optB88-vdW//r2SCAN+rVV10 run on H-terminated Si₀.₅Ge₀.₅(100)-(2×1) (one H per dimer atom), reaction Si-H* + MoF6 → Si-MoF5* + HF, 1.22 nm² cell (remark: not checked against measurements; one random arrangement of the alloy) finished: reaction energy (from the separated reactants to the separated products) = 0.31 eV
optB88-vdW//r2SCAN+rVV10 run on amorphous SiO2 with 4.1 OH per nm², reaction [C8H17O3P]H* + HfCp(NMe2)3 → [C8H17O3P]Hf(C5H5)(NMe2)2* + HNMe2 (HfCp(NMe2)3 = (cyclopentadienyl)tris(dimethylamido)hafnium) at a full inhibitor layer of octylphosphonic acid (bound by OctPO3H2 + OH* → PC8H18O3* + H2O; 4.1 per nm²), less one molecule per cell,, 1.45 nm² cell (remark: not checked against measurements; one patch of a glass that a learned potential made; the reference layer relaxed to a lower form; the slab has a lower form) finished: reaction energy (from the separated reactants to the separated products) = -0.84 eV
ωB97M-V//r2SCAN+rVV10 run on OH-terminated amorphous HfO₂ (6.7 OH nm⁻²), reaction O-H* + Hf(NMe2)4 → O-Hf(NMe2)3* + HNMe2 (Hf(NMe2)4 = tetrakis(dimethylamido)hafnium) at a full inhibitor layer of 1-octanethiol (bound by OctSH + OH* → C8H17S* + H2O; 4.2 per nm²), less one molecule per cell,, 1.19 nm² cell (remark: not checked against measurements; a surface atom is drawn up, over an unknown barrier; one patch of a glass that a learned potential made) finished: reaction energy (from the separated reactants to the adsorbed products) = 0.26 eV
r2SCAN+rVV10 run on amorphous Si2N2O with 1.7 NH2, 3.4 OH and 3.4 NH per nm², reaction O-[C3H9Si]* + Hf(NMe2)4 → O-Hf(NMe2)3* + [C3H9Si]NMe2 (Hf(NMe2)4 = tetrakis(dimethylamido)hafnium) at a full inhibitor layer of (dimethylamino)trimethylsilane (bound by SiMe3(NMe2) + H* → SiC3H9* + C2H7N; 2.5 per nm²), less one molecule per cell,, 1.18 nm² cell (remark: not checked against measurements; its edge-sharing tetrahedra may be unusually reactive; one patch of a glass that a learned potential made; the slab has a lower form) finished: reaction energy (from the separated reactants to the adsorbed products) = -0.32 eV, reaction energy (from the separated reactants to the separated products) = -0.66 eV
optB88-vdW//r2SCAN+rVV10 run on clean W(110), reaction Hf(NMe2)4 → C8H23HfN4* + H* (by C-H scission; Hf(NMe2)4 = tetrakis(dimethylamido)hafnium) at a full inhibitor layer of FC6H4NH2 (bound by FC6H4NH2 → C6H5NF* + ½ H2; 2.7 per nm²), 1.48 nm² cell (remark: not checked against measurements; a product has no bond to the surface, and might desorb; other bonds change too) finished: reaction energy (from the separated reactants to the adsorbed products) = -2.90 eV
optB88-vdW//r2SCAN+rVV10 run on OH-terminated 4H-SiC(0001) (one OH per surface Si atom), reaction O-H* + Hf(NEtMe)4 → O-Hf(NEtMe)3* + HNEtMe (Hf(NEtMe)4 = tetrakis(ethylmethylamido)hafnium), 1.80 nm² cell (remark: not checked against measurements; on the hexagonally stacked one of this polytype's two terraces) finished: reaction energy (from the separated reactants to the separated products) = -1.53 eV, reaction energy (from the separated reactants to the separated products, with the surface annealed) = -1.94 eV
rev-vdW-DF2//r2SCAN+rVV10 run on wurtzite CoO(0001) with 5.7 bridging OH per nm² (a model of cobalt's native oxide), reaction [C4H10O3P]* + Ru(tmm)(CO)3 → [C4H10O3P]Ru(tmm)(CO)2* + CO (Ru(tmm)(CO)3 = tricarbonyl(trimethylenemethane)ruthenium) at a full inhibitor layer of butylphosphonic acid (bound by BuPO3H2 → PC4H10O3* + H*; 2.8 per nm²), 1.40 nm² cell (remark: not checked against measurements; this method nearly closes the oxide's gap) finished: reaction energy (from the separated reactants to the adsorbed products) = 0.96 eV, reaction energy (from the separated reactants to the separated products) = 0.91 eV
r2SCAN+rVV10 run on amorphous WO3 with 4.1 OH per nm² (a model of tungsten's native oxide), reaction O-[C6H11]* + Hf(NMe2)4 → O-Hf(NMe2)3* + [C6H11]NMe2 (Hf(NMe2)4 = tetrakis(dimethylamido)hafnium) at a full inhibitor layer of 3-hexyne (bound by hexyne + H* → C6H11*; 2.7 per nm²), less one molecule per cell,, 1.46 nm² cell (remark: not checked against measurements; its electronic state is in doubt; one patch of a glass that a learned potential made) finished: reaction energy (from the separated reactants to the adsorbed products) = -2.16 eV
HSE06-D3(BJ)//r2SCAN+rVV10 run on H-terminated Si(110) (one H per top-layer Si atom), reaction RuCp2 → Ru(C5H5)* + C5H5* (opening one of the surface's Si-Si bonds; RuCp2 = bis(cyclopentadienyl)ruthenium), 1.25 nm² cell (remark: not checked against measurements; the product isn't quite the equation's) finished: reaction energy (from the separated reactants to the adsorbed products) = 0.72 eV
r2SCAN+rVV10 run on Ge(100)-(2×1), with one H on each dimer atom, reaction Ge-H* + RuO4 → Ge-(RuO4·H)*, 1.28 nm² cell (remark: not checked against measurements) finished: reaction energy (from the separated reactants to the adsorbed products, with the surface annealed) = -2.65 eV
rev-vdW-DF2//r2SCAN+rVV10 run on clean Cu(110), reaction MoCl5 → MoCl4* + Cl* at a full inhibitor layer of butanethiol (bound by BuSH → C4H9S* + ½ H2; 5.6 per nm²), less one molecule per cell,, 1.08 nm² cell (remark: not checked against measurements; the inhibitors move aside, over an unknown barrier) finished: reaction energy (from the separated reactants to the adsorbed products) = -2.31 eV
rev-vdW-DF2//r2SCAN+rVV10 run on clean TiN (100) facet, reaction MoO2(acac)2 → MoO2(acac)* + acac* (MoO2(acac)2 = bis(acetylacetonato)dioxomolybdenum), 1.78 nm² cell (remark: not checked against measurements) finished: reaction energy (from the separated reactants to the adsorbed products) = -4.13 eV
r2SCAN+rVV10 run on amorphous Si3N4 with 4.3 NH2 and 4.3 NH per nm², reaction N-H* + MoCp2H2 → N-MoH(C5H5)2* + H2 (MoCp2H2 = bis(cyclopentadienyl)dihydridomolybdenum) at a full inhibitor layer of acetic acid (bound by AcOH + NH2* → C2H3O2* + NH3; 4.3 per nm²), 1.16 nm² cell (remark: not checked against measurements; its edge-sharing tetrahedra may be unusually reactive; one patch of a glass that a learned potential made; the slab has a lower form) finished: reaction energy (from the separated reactants to the adsorbed products) = 1.00 eV
optB88-vdW//r2SCAN+rVV10 run on AlN(0001), with NH2 on three in four of the top Al atoms and NH3 on the rest, carrying the product of Mo(cht)(CO)3 → Mo(cht)(CO)2* + CO, reaction Mo(cht)(CO)2* + H2 → Mo(cht)(CO)2(H2) (which leaves the surface), 1.00 nm² cell (remark: not checked against measurements; the polar slab has an unscreened field) finished: reaction energy (from the separated reactants to the separated products) = 0.65 eV
rev-vdW-DF2//r2SCAN+rVV10 run on clean Mo(110), reaction [C6H13S]* + MoCl5 → Cl* + [C6H13S]MoCl4* at a full inhibitor layer of hexanethiol (bound by HexSH → C6H13S* + ½ H2; 5.9 per nm²), less one molecule per cell,, 1.54 nm² cell (remark: not checked against measurements; the reference layer relaxed to a lower form) finished: reaction energy (from the separated reactants to the adsorbed products) = -4.12 eV
optB88-vdW//r2SCAN+rVV10 run on adsorbate-free amorphous Al₂O₃, reaction HfCl4 → HfCl3* + Cl* at a full inhibitor layer of aniline (bound by aniline → C6H6N* + H*; 2.7 per nm²), 1.11 nm² cell (remark: not checked against measurements; one patch of a glass that a learned potential made; other bonds change too) finished: reaction energy (from the separated reactants to the adsorbed products) = -0.21 eV
RPBE//r2SCAN+rVV10 run on native-oxide model for ruthenium consisting of a disordered RuO₂ layer on Ru(0001) with 3.8 OH per square nanometre, reaction O-H* + Mo(NtBu)2(NMe2)2 → O-Mo(NtBu)2(NMe2)* + HNMe2 (Mo(NtBu)2(NMe2)2 = bis(tert-butylimido)bis(dimethylamido)molybdenum), 1.57 nm² cell (remark: not checked against measurements; its electronic state is in doubt; one patch of a glass that a learned potential made) finished: reaction energy (from the separated reactants to the adsorbed products) = 0.69 eV, reaction energy (from the separated reactants to the separated products) = 0.01 eV, desorption energy of the gaseous product = -0.67 eV
RPBE//r2SCAN+rVV10 run on distorted cubic TaN(100), bare, reaction Mo(PhEt)2 → C16H19Mo* + H* (by C-H scission, with the H going to the surface's N; Mo(PhEt)2 = bis(ethylbenzene)molybdenum), 1.54 nm² cell (remark: not checked against measurements; a structure isn't fully relaxed; its electronic state is in doubt; the ideal slab's distortion is peculiar to this cell) finished: reaction energy (from the separated reactants to the adsorbed products) = 1.13 eV
RPBE//r2SCAN+rVV10 run on clean Pt(111), reaction Ru(EtCp)(NC4H4) → Ru(EtCp)* + NC4H4* (Ru(EtCp)(NC4H4) = (ethylcyclopentadienyl)(pyrrolyl)ruthenium), 1.07 nm² cell (remark: not checked against measurements; its electronic state is in doubt) finished: reaction energy (from the separated reactants to the adsorbed products, with the surface annealed) = 0.17 eV
rev-vdW-DF2//r2SCAN+rVV10 run on clean Ru(0001), reaction Hf(NMe2)4 → Hf(NMe2)3* + NMe2* (Hf(NMe2)4 = tetrakis(dimethylamido)hafnium) at a full inhibitor layer of pentanenitrile (bound by BuCN → C5H8N* + ½ H2; 2.5 per nm²), 1.57 nm² cell (remark: not checked against measurements; the inhibitors move aside, over an unknown barrier) finished: reaction energy (from the separated reactants to the adsorbed products) = 0.58 eV
ωB97M-V//r2SCAN+rVV10 run on OH-terminated amorphous InGaZnO₄ (6.9 OH nm⁻²), reaction O-H* + MoF6 → O-MoF5* + HF (with that O pulled off the surface in the product's settled form), 1.16 nm² cell (remark: not checked against measurements; one patch of a glass that a learned potential made; the slab has a lower form) finished: reaction energy (from the separated reactants to the separated products, with the surface annealed) = -1.18 eV
r2SCAN+rVV10 run on Mo(C₆H₆)₂-dosed a-Ta₂O₅, 4.7 OH/nm², i.e. O-H* + Mo(C₆H₆)₂ → O-Mo(C₆H₆)(C₆H₆·H)*, reaction Mo(C6H6)(C6H6·H)* + H2 → MoH(C6H6)(C6H6·H)* + H* (with that H on an atom that held the fragment), 1.27 nm² cell (remark: not checked against measurements; a product has no bond to the surface, and might desorb; one patch of a glass that a learned potential made; other bonds change too; the slab has a lower form) finished: reaction energy (from the separated reactants to the adsorbed products) = 0.01 eV
rev-vdW-DF2//r2SCAN+rVV10 run on W-terminated WC(0001), bare, reaction Ru(dmbd)(CO)3 → Ru(dmbd)(CO)2* + CO* (Ru(dmbd)(CO)3 = tricarbonyl(2,3-dimethylbutadiene)ruthenium), 0.88 nm² cell (remark: not checked against measurements; other bonds change too) finished: reaction energy (from the separated reactants to the adsorbed products, with the surface annealed) = -4.94 eV
optB88-vdW//r2SCAN+rVV10 run on hydroxylated rutile-type SnO₂(110) with 4.7 μ1-OH and 4.7 μ2-OH per nm², reaction Ru(tmm)(CO)3 → Ru(tmm)(CO)2* + CO (Ru(tmm)(CO)3 = tricarbonyl(trimethylenemethane)ruthenium), 1.29 nm² cell (remark: not checked against measurements; sensitive to the slab's thickness) finished: reaction energy (from the separated reactants to the adsorbed products) = 0.42 eV, reaction energy (from the separated reactants to the separated products) = 0.68 eV, desorption energy of the gaseous product = 0.26 eV